Compound & Space group & Method & ⟨d$_{NN}$⟩ (Si site, 4-fold coordination) [Å] \\
\hline
monoclinic RhSiS & P2$_1$/c & DFT (r2SCAN) & 2.378 \\
monoclinic Li$_4$Si$_2$S$_5$O & Cm & hybrid DFT (HSE06) & 2.046 \\
monoclinic Cu$_2$SiSeS$_2$ & Cc & DFT-PBEsol & 2.217 \\
monoclinic AgSi$_2$As$_3$ & Cc & DFT (r2SCAN) & 2.389 \\
SiC2O4 & C2/c & r²SCAN+rVV10 & 1.966 \\
monoclinic monosilane (SiH$_4$) & C2/c & rev-vdW-DF2 & 1.492 \\